formula	case	functional	remark	result
a-In₂O₃	In atom (neighbours O at 2.06, 2.10, 2.16, 2.16 and 2.31 Å; nearest metal In at 3.13 Å; 2.87 Å from the defect) at interstitial H (charge +1; as a hydroxyl; nearest metals In at 2.6 Å, In at 2.7 Å, In at 2.8 Å, In at 2.9 Å and In at 2.9 Å)	LAK on r2SCAN geometries	such values missed their lab check, which had only other elements; a learned potential made the glass	nuclear quadrupole interaction constant C_Q(¹¹⁵In) -309 MHz; EFG asymmetry parameter η 0.50
indium zinc oxide (amorphous, 2 In per 1 Zn)	In atom (bonded to 6 O; 3.96 Å from the defect) at an O vacancy (charge +2; the missing O was bonded to 3 In; nearest metals In at 2.1 Å, In at 2.5 Å, In at 2.8 Å, Zn at 3.0 Å and Zn at 3.3 Å)	LAK on r2SCAN geometries	such values missed their lab check, which had only other elements; a learned potential made the glass; includes a lasting rearrangement of the glass	nuclear quadrupole interaction constant C_Q(¹¹⁵In) 303 MHz
amorphous In-Ga-Zn-O (In:Ga:Zn = 5:1:6)	In atom (bonded to 5 O; 3.47 Å from the defect) at interstitial H (charge -1; as H on metal; nearest metals Zn at 1.6 Å, In at 2.0 Å, In at 3.3 Å, In at 3.3 Å and Zn at 3.4 Å)	HSE06 on r2SCAN geometries	such values missed their lab check, which had only other elements; a learned potential made the glass; usually not the lowest form at this charge	nuclear quadrupole interaction constant C_Q(¹¹⁵In) 260 MHz
indium gallium oxide (amorphous, 2 In per 1 Ga)	In atom (bonded to 5 O; 2.72 Å from the defect) at an O vacancy with one H 2.8 Å away (charge -1; as H on metal; the missing O was bonded to 2 In and 2 Ga; the metals nearest to the vacant site are In at 1.8 Å, Ga at 1.9 Å, In at 2.2 Å, Ga at 2.5 Å and Ga at 3.6 Å)	LAK on r2SCAN geometries	such values missed their lab check, which had only other elements; a learned potential made the glass; metals trap two of the electrons, and in HSE06 such forms are almost never as stable as charge +1; includes a lasting rearrangement of the glass	nuclear quadrupole interaction constant C_Q(¹¹⁵In) 283 MHz
amorphous In-Ga oxide (In:Ga = 1:1)	In atom (bonded to 5 O; to 6 O without the defect; 2.63 Å from the defect) at an O vacancy (charge 0; the missing O was bonded to 3 In and 1 Ga; nearest metals Ga at 1.6 Å, In at 2.1 Å, In at 2.3 Å, In at 2.6 Å and In at 3.2 Å)	LAK on r2SCAN geometries	such values missed their lab check, which had only other elements; a learned potential made the glass	nuclear quadrupole interaction constant C_Q(¹¹⁵In) 224 MHz
indium zinc oxide (amorphous, 5 In per 1 Zn)	In atom (bonded to 6 O; 3.84 Å from the defect) at an O vacancy holding one H (charge -1; as H on metal; the missing O was bonded to 3 In; nearest metals In at 1.7 Å, In at 1.9 Å, In at 2.3 Å, Zn at 3.0 Å and In at 3.8 Å)	HSE06 on r2SCAN geometries	such values missed their lab check, which had only other elements; a learned potential made the glass; it may ionize in a larger cell; metals trap two of the electrons, and in HSE06 such forms are almost never as stable as charge +1	nuclear quadrupole interaction constant C_Q(¹¹⁵In) -168 MHz
indium gallium oxide (amorphous, 1 In per 2 Ga)	In atom (bonded to 6 O; 2.71 Å from the defect) at interstitial H (charge +1; as a hydroxyl; nearest metals Ga at 2.4 Å, In at 2.6 Å, In at 2.7 Å, In at 2.9 Å and Ga at 3.1 Å)	HSE06 on r2SCAN geometries	such values missed their lab check, which had only other elements; a learned potential made the glass	nuclear quadrupole interaction constant C_Q(¹¹⁵In) 220 MHz
amorphous In-Ga-Zn oxide (In:Ga:Zn = 3:1:1)	In atom (bonded to 6 O; to 5 O without the defect; 3.15 Å from the defect) at interstitial H (charge -1; as a hydroxyl; nearest metals Zn at 2.3 Å, In at 2.4 Å, In at 2.5 Å, In at 3.0 Å and In at 3.2 Å)	LAK on r2SCAN geometries	such values missed their lab check, which had only other elements; a learned potential made the glass; it may ionize in a larger cell; metals trap two of the electrons, and in HSE06 such forms are almost never as stable as charge +1; the sign means little, as η is near 1	nuclear quadrupole interaction constant C_Q(¹¹⁵In) 311 MHz
amorphous In-Ga-Zn-O (In:Ga:Zn = 4:1:1)	In atom (bonded to 4 O and 1 H; to 6 O without the defect; 2.02 Å from the defect) at an O vacancy holding one H (charge -1; as H on metal; the missing O was bonded to 4 In; nearest metals In at 1.8 Å, In at 2.1 Å, In at 2.5 Å, In at 2.5 Å and Ga at 3.4 Å)	r2SCAN	such values missed their lab check, which had only other elements; a learned potential made the glass; it may ionize in a larger cell; metals trap two of the electrons, and in HSE06 such forms are almost never as stable as charge +1; the sign means little, as η is near 1	nuclear quadrupole interaction constant C_Q(¹¹⁵In) -128 MHz; EFG asymmetry parameter η 0.95
indium gallium oxide (amorphous, 3 In per 1 Ga)	In atom (bonded to 6 O; to 5 O without the defect; 2.56 Å from the defect) at interstitial H (charge -1; as a hydroxyl; nearest metals In at 2.6 Å, In at 2.6 Å, In at 2.7 Å, In at 2.7 Å and In at 3.1 Å)	LAK on r2SCAN geometries	such values missed their lab check, which had only other elements; a learned potential made the glass; metals trap two of the electrons, and in HSE06 such forms are almost never as stable as charge +1; includes a lasting rearrangement of the glass	nuclear quadrupole interaction constant C_Q(¹¹⁵In) 245 MHz
indium zinc oxide (amorphous, 1 In per 1 Zn)	In atom (bonded to 5 O; 3.48 Å from the defect) at interstitial H (charge -1; as a hydroxyl; nearest metals Zn at 2.3 Å, In at 2.5 Å, Zn at 2.5 Å, Zn at 2.7 Å and In at 3.0 Å)	HSE06 on r2SCAN geometries	such values missed their lab check, which had only other elements; a learned potential made the glass; it may ionize in a larger cell; metals trap two of the electrons, and in HSE06 such forms are almost never as stable as charge +1; includes a lasting rearrangement of the glass	nuclear quadrupole interaction constant C_Q(¹¹⁵In) -308 MHz
amorphous In-Ga-Zn oxide (In:Ga:Zn = 10:1:1)	In atom (bonded to 5 O; to 6 O without the defect; 2.45 Å from the defect) at an O vacancy holding one H (charge +1; as H on metal; the missing O was bonded to 4 In; nearest metals In at 2.1 Å, In at 2.1 Å, In at 2.5 Å, In at 2.9 Å and Zn at 3.7 Å)	LAK on r2SCAN geometries	such values missed their lab check, which had only other elements; a learned potential made the glass	nuclear quadrupole interaction constant C_Q(¹¹⁵In) 311 MHz